Simulation summary

## reaction CH3C(CH2)C(CH2)(CH3)O* → dmbd* + O* on Ru(10-11), dmbd: 2,3-dimethylbutadiene
optB88-vdW//rev-vdW-DF2 results
remark: the same calculation in rev-vdW-DF2 missed its lab check
activation barrier from the adsorbed reactant: 0.42 eV

## reaction Si2H6* → 2 SiH3* on Si-terminated MnP-type RhSi(011) (axes b < a < c)
optB88-vdW//rev-vdW-DF2 results
remark: the same calculation in rev-vdW-DF2 missed its lab check; the barrier may be far too high, as the path may not begin at the reactant's lowest pose; only an estimate, as no saddle converged
activation barrier from the adsorbed reactant: 0.73 eV
energy of the transition state relative to the gas-phase reactant: -0.02 eV

## CH3CH2CH3(a) → CH3CH2CH2(a) + H(a) on the Mo(321) facet
optB88-vdW//rev-vdW-DF2 results
remark: the same calculation in rev-vdW-DF2 missed its lab check
activation barrier from the adsorbed reactant: 0.60 eV
energy of the transition state relative to the gas-phase reactant: 0.06 eV

## reaction Ti(cyclo[CCHCHCHCHCH])* → Ti* + cyclo[CCHCHCHCHCH]* on Si-terminated TiSi(210) (axes b < c < a)
r2SCAN+rVV10//rev-vdW-DF2 results
remark: the same calculation in rev-vdW-DF2 missed its lab check
activation barrier from the adsorbed reactant: 2.15 eV

## reaction Ti(cyclo[CCHCHCHCH])(N(CH3)2)3* → Ti(N(CH3)2)3* + cyclo[CCHCHCHCH]* on Si-terminated C49-TiSi2(021) (axes a < c < b)
optB88-vdW//rev-vdW-DF2 results
remark: the same calculation in rev-vdW-DF2 missed its lab check
activation barrier from the adsorbed reactant: 0.90 eV

## the reaction CH3CH2O* → CH3CHO* + H* on Rh(111)
RPBE//rev-vdW-DF2 results
activation barrier from the adsorbed reactant: 0.70 eV

## CH2C* → CH2* + C* on Al/Ni-terminated NiAl(110)
optB88-vdW//rev-vdW-DF2 results
remark: the same calculation in rev-vdW-DF2 missed its lab check
activation barrier from the adsorbed reactant: 1.66 eV

## the reaction CH3OH* → CH2OH* + H* on W(110)
r2SCAN+rVV10//rev-vdW-DF2 results
remark: the same calculation in rev-vdW-DF2 missed its lab check
activation barrier from the adsorbed reactant: 0.72 eV
energy of the transition state relative to the gas-phase reactant: -0.33 eV

## the reaction cyclo[CH(SiI2)CHCHCHCH]* → (Cp)* + SiI2* on Si-terminated Mo3Si(110)
r2SCAN+rVV10//rev-vdW-DF2 results
remark: the same calculation in rev-vdW-DF2 missed its lab check; the barrier may be too low, as DFT didn't follow the whole path; the barrier may be far too high, as the path may not begin at the reactant's lowest pose
activation barrier from the adsorbed reactant: 1.12 eV

## the reaction tmeda* → CH3N(CH3)CH2CHN(CH3)CH3* + H* on Si-terminated CoSi2(111), tmeda: tetramethylethylenediamine
optB88-vdW//rev-vdW-DF2 results
remark: the same calculation in rev-vdW-DF2 missed its lab check
activation barrier from the adsorbed reactant: 1.26 eV
energy of the transition state relative to the gas-phase reactant: -0.43 eV

## reaction W((CH3)3CN)(N(CH3)2)2* → W((CH3)3CN)(N(CH3)2)* + N(CH3)2* on Si-terminated tetragonal WSi2(112)
RPBE//rev-vdW-DF2 results
remark: the barrier may be too low, as DFT didn't follow the whole path
activation barrier from the adsorbed reactant: 0.06 eV

## CH3OH* decomposition to CH3O* + H* over Mo/N-terminated β-Mo2N(001)
r2SCAN+rVV10//rev-vdW-DF2 results
remark: the same calculation in rev-vdW-DF2 missed its lab check
activation barrier from the adsorbed reactant: 0.55 eV
energy of the transition state relative to the gas-phase reactant: -0.54 eV

## bond scission in CHCHCHC* to give CHCHC* and CH* on ZrSi2(021) with Si termination (axis convention c < a < b)
rev-vdW-DF2 results
remark: this method missed its lab check
activation barrier from the adsorbed reactant: 1.27 eV

## SiH3F* → SiH2F* + H* step on the Ni-terminated δ-Ni2Si(100) slab (axes b < a < c)
r2SCAN+rVV10//rev-vdW-DF2 results
remark: the same calculation in rev-vdW-DF2 missed its lab check; it probably has a faster way to split
activation barrier from the adsorbed reactant: 0.23 eV
energy of the transition state relative to the gas-phase reactant: -1.90 eV

## splitting of the adsorbed acetylacetonate complex CuO(acac) into surface-bound Cu(acac) and O species on Cu(111), acac: acetylacetonate
RPBE//rev-vdW-DF2 results
remark: the saddle has no imaginary mode on a rigid slab
activation barrier from the adsorbed reactant: 0.12 eV

## CHNH2* dissociation to CNH2* + H* on the CoSi(100) surface exposing both Co and Si
r2SCAN+rVV10//rev-vdW-DF2 results
remark: the same calculation in rev-vdW-DF2 missed its lab check; the slab's lower magnetic state isn't used
activation barrier from the adsorbed reactant: 0.98 eV

## N2* → 2 N* on F-precovered Ir(211) (11.0 F/nm²), 1.09 nm² of surface per periodic cell
rev-vdW-DF2 results
remark: this method missed its lab check on clean surfaces' barriers; the layer rearranges into a higher form than its reference, and a lower one may exist; the barrier may be too high, as the path starts above the reactants' lowest state
activation barrier from the adsorbed reactant: 2.09 eV
reverse activation barrier from the separately adsorbed products: 0.35 eV

## Nb(CH3O)3* → Nb(CH3O)2* + CH3O* on Si-terminated NbSi2(10-12)
optB88-vdW//rev-vdW-DF2 results
remark: the same calculation in rev-vdW-DF2 missed its lab check; the surface itself rearranges
activation barrier from the adsorbed reactant: 0.22 eV

## reaction Al(C2H5)(Cp)* → Al(Cp)* + C2H5* on Al-terminated γ-TiAl(110)
RPBE//rev-vdW-DF2 results
remark: the saddle has no imaginary mode on a rigid slab
activation barrier from the adsorbed reactant: 0.03 eV

## AlHF* dissociation to AlH* + F* on the RhAl(110) surface exposing both Al and Rh
RPBE//rev-vdW-DF2 results
remark: a bond is so stretched that an adsorbate may be little more than its pieces
activation barrier from the adsorbed reactant: 1.45 eV

## H atom transfer from adsorbed CH3C(CH)O to the Al-terminated RuAl(100) surface, leaving CH3C(C)O*
rev-vdW-DF2 results
remark: this method missed its lab check; a much lower path may exist
activation barrier from the adsorbed reactant: 1.46 eV

## Ti(NH2)(HF)F* → Ti(NH2)F* + HF* on N/Ti-terminated TiN(100)
rev-vdW-DF2 results
remark: this method missed its lab check; freeing the products takes more than this barrier; a reactant or product has no intact minimum
activation barrier from the adsorbed reactant: 0.18 eV

## H transfer to the surface, AlH2(N(CH3)2)* → AlH(N(CH3)2)* + H*, on Al/Ir-terminated IrAl(110)
RPBE//rev-vdW-DF2 results
remark: a bond is so stretched that an adsorbate may be little more than its pieces
activation barrier from the adsorbed reactant: 0.13 eV

## SiF3I* dissociation to SiF2I* + F* on the NiSi(111) surface exposing both Ni and Si
rev-vdW-DF2 results
remark: this method missed its lab check; only an estimate, as no saddle converged
activation barrier from the adsorbed reactant: 0.34 eV
energy of the transition state relative to the gas-phase reactant: -0.05 eV

## the reaction CH2* → CH* + H* on Si-terminated Mo5Si3(110)
rev-vdW-DF2 results
remark: this method missed its lab check
activation barrier from the adsorbed reactant: 0.59 eV

## reaction SiCH3* → CH3* + Si* on Si-terminated hexagonal MoSi2(10-11)
r2SCAN+rVV10//rev-vdW-DF2 results
remark: the same calculation in rev-vdW-DF2 missed its lab check
activation barrier from the adsorbed reactant: 1.64 eV

## CH3N(C)CH2CCH* fragmentation step giving CH3N(C)CH2C* + CH* on an Ni(111) slab
rev-vdW-DF2 results
remark: this method missed its lab check
activation barrier from the adsorbed reactant: 1.18 eV

## the reaction H2O* → OH* + H* on Si-terminated IrSi(011) (axes b < a < c)
rev-vdW-DF2 results
remark: this method missed its lab check
activation barrier from the adsorbed reactant: 0.21 eV
energy of the transition state relative to the gas-phase reactant: -0.51 eV

## ligand-loss step Al(CH3CH(CH2)CH3)Cl_ads → AlCl_ads + CH3CH(CH2)CH3_ads on the Al/Co-terminated CoAl(110) slab
RPBE//rev-vdW-DF2 results
activation barrier from the adsorbed reactant: 0.57 eV